First-principles data

PET-OMAD-S (machine-learned potential) predicts that Hf<sub>3</sub>Si<sub>3</sub>N<sub>8</sub> (space group P-6, #174) has a ΔE<sub>f</sub> of -1.27 eV atom⁻¹.
DFT-PBE gives W<sub>3</sub>ZrGeSi<sub>7</sub> (space group I4mm, #107) a ΔE<sub>f</sub> of -0.27 eV atom⁻¹.
PBE+D3(BJ) predicts that 6H-zinc(II) sulfide (started as P63mc (form 1)) (remark: doubtful: it includes the strain energy of another functional's geometry) has a ΔE<sub>f</sub> of -0.88 eV atom⁻¹. Measurements on ZnS (zincblende, F-43m) find a formation enthalpy of -1.068 eV/atom (298.15 K).
PW91 gives CsInOS (space group Pmm2, #25) (remark: doubtful: it includes the strain energy of another functional's geometry) a ΔE<sub>f</sub> of -1.09 eV atom⁻¹.
DFT-PBEsol predicts that Ge2BiSb3Te8 (space group Cm) has a ΔE<sub>f</sub> of -0.01 eV atom⁻¹.
DFT (r2SCAN) predicts that Li<sub>5</sub>HfNAs<sub>2</sub> (space group P4/mmm, #123) (remark: doubtful: it includes the strain energy of another functional's geometry) has a ΔE<sub>f</sub> of -0.90 eV atom⁻¹.
DFT-PBE gives TlAlTi<sub>2</sub>S<sub>6</sub> (space group Pmm2, #25) (remark: doubtful: it relaxed to a cell whose proportions differ from the given one's by over 8%) a ΔE<sub>f</sub> of -0.95 eV atom⁻¹.
DFT-PBE predicts that PbZnH4 (space group P4/mmm) has a ΔE<sub>f</sub> of 0.53 eV atom⁻¹.
DFT-PBEsol predicts that Pd<sub>8</sub>In<sub>3</sub>Sb (space group P-6m2, #187) (remark: doubtful: it includes the strain energy of another functional's geometry) has a ΔE<sub>f</sub> of -0.45 eV atom⁻¹.
DFT-PBEsol gives Pd<sub>2</sub>Si (dipalladium silicide) (space group Fm-3m, #225) a ΔE<sub>f</sub> of -0.66 eV atom⁻¹. Experiment gives Pd2Si (P-62m) a formation enthalpy of -240.2 kJ/mol.
MACE-MPA-0 (machine-learned potential) predicts that NiRu<sub>2</sub>Co (space group P-6m2, #187) has a ΔE<sub>f</sub> of 0.15 eV atom⁻¹.
rVV10 predicts that WHfS<sub>2</sub>Te<sub>2</sub> (space group P3m1, #156) has a ΔE<sub>f</sub> of -0.66 eV atom⁻¹.
rev-vdW-DF2 gives NbReS<sub>2</sub>Te<sub>2</sub> (space group P-6m2, #187) a ΔE<sub>f</sub> of -0.34 eV atom⁻¹.
PBE+U predicts that BaGd<sub>2</sub>B<sub>18</sub> (space group P4/mmm, #123) has a ΔE<sub>f</sub> of -0.43 eV atom⁻¹.
PET-OMat-S (machine-learned potential) gives Hf3Ag3Sn2 (space group P4mm) a ΔE<sub>f</sub> of -0.16 eV atom⁻¹.
DFT-PBEsol predicts that Ba<sub>2</sub>GeMoO<sub>6</sub> (space group P4/mmm, #123) (remark: doubtful: it includes the strain energy of another functional's geometry) has a ΔE<sub>f</sub> of -2.33 eV atom⁻¹.
DFT-PBE gives Zr<sub>2</sub>N<sub>2</sub>O (space group Pm, #6) (remark: doubtful: it includes the strain energy of another functional's geometry) a ΔE<sub>f</sub> of -2.02 eV atom⁻¹.
MACE-MPA-0 (machine-learned potential) gives CuSnO<sub>2</sub> (space group Pm, #6) (remark: doubtful: it includes the strain energy of another functional's geometry) a ΔE<sub>f</sub> of -0.99 eV atom⁻¹.
MACE-MPA-0+D3(BJ) (machine-learned potential) gives TiSiN<sub>2</sub>O (space group Cc, #9) (remark: doubtful: it relaxed to a cell whose proportions differ from the given one's by over 8%) a ΔE<sub>f</sub> of -1.77 eV atom⁻¹.
PBE+D4 gives CuO (copper monoxide) (space group P4<sub>2</sub>/mmc, #131) a ΔE<sub>f</sub> of -0.58 eV atom⁻¹. In experiments on CuO (monoclinic, C2/c), the formation enthalpy is -157.3 kJ/mol.
DFT-PBE predicts that HfFeSi (space group Pnma, #62) has a ΔE<sub>f</sub> of -0.77 eV atom⁻¹.
DFT-PBEsol gives Ag<sub>3</sub>Bi (space group Pm-3m, #221) a ΔE<sub>f</sub> of 0.07 eV atom⁻¹.
PET-OMAD-S (machine-learned potential) gives Sb<sub>5</sub>As<sub>3</sub> (space group R3m, #160) a ΔE<sub>f</sub> of 0.01 eV atom⁻¹.
MACE-MPA-0 (machine-learned potential) predicts that TiLi<sub>2</sub>Al (space group Fm-3m, #225) has a ΔE<sub>f</sub> of 0.09 eV atom⁻¹.
PBE+D3(BJ) gives PTaBr<sub>8</sub> (space group P2/m, #10) a ΔE<sub>f</sub> of -0.78 eV atom⁻¹.
MACE-MPA-0+D3(BJ) (machine-learned potential) gives NaTaSO2 (space group P4/mmm) a ΔE<sub>f</sub> of -2.19 eV atom⁻¹.
MACE-MPA-0+D3(BJ) (machine-learned potential) predicts that KScZr<sub>2</sub>O<sub>6</sub> (space group P4/mmm, #123) has a ΔE<sub>f</sub> of -3.00 eV atom⁻¹.
DFT-PBEsol gives LiGaSe2 (space group I-42d) a ΔE<sub>f</sub> of -0.88 eV atom⁻¹.
DFT (r2SCAN) predicts that MnFe2Co (space group Immm) (remark: doubtful: it includes the strain energy of another functional's geometry) has a ΔE<sub>f</sub> of 0.03 eV atom⁻¹.
WC predicts that HgZn4S3Se2 (space group Cm) has a ΔE<sub>f</sub> of -0.62 eV atom⁻¹.
MACE-MPA-0 (machine-learned potential) gives AlCl3 (aluminum chloride) (space group R-3c, no. 167) a ΔE<sub>f</sub> of -1.46 eV atom⁻¹. Experimentally, AlCl3 (C2/m) has a formation enthalpy of -166.2 kcal/mol (298 K).
DFT-PBE gives Cr<sub>4</sub>SiSb<sub>2</sub> (space group I4/mcm, #140) a ΔE<sub>f</sub> of 0.06 eV atom⁻¹.